Calculated properties

compound, case, method, remark, result
clean Si(001)-(2×1) modelled with a four-dimer supercell, "reaction SiH3CH3(g) → SiH2CH3* + H* (dissociative adsorption) at the two atoms of one dimer (bare Si and bare Si), 1.18 nm² cell", rev-vdW-DF2//r2SCAN+rVV10, not checked against measurements, ΔE_ads before reaction (negative if bound) -0.55 eV; product energy referenced to the separated reactants -2.13 eV
α-cristobalite SiO2(101) with single silanols (one OH per surface Si) at 4.9 per nm², "reaction O-HfCl3* + OH → O-HfCl2(OH)* + Cl (ligand's substitution by a radical; following O-H* + HfCl4 → O-HfCl3* + HCl; the grafted Hf is bonded to one O and one OH of the surface), 1.63 nm² cell", rev-vdW-DF2//r2SCAN+rVV10, not checked against measurements; an electron probably moves on adsorption; the surface has already gained unpaired spins, ΔE_ads before reaction (negative if bound) -1.63 eV